Simulation summary

When PbO·2H2O (No. 36) is calculated with HSE06, the computed band gap is 3.05 eV.
We ran r2SCAN on Na3Mg2Cd4P5 (P3m1) and found that its computed band gap is 0.12 eV.